DFT results

[PBEsol] Cd5Mg2STe6 [#160], +2.4% (0001) biaxial strain, out-of-plane dimension fixed: calculated band gap = 0.44 eV